Calculated properties

According to AMSET (on r2SCAN's bands), Cs2Se (No. 62) has a μe in the photodiode of 24.0 cm² V⁻¹ s⁻¹ and a hole drift mobility in the photodiode of 1.3 cm² V⁻¹ s⁻¹.
According to Meep, on r2SCAN, TbCoGa5 (No. 123) has a wire-grid extinction ratio (ER) at λ = 365 nm of 34.1 dB and a TM transmittance of the wire-grid polarizer at 365 nm of 69 %.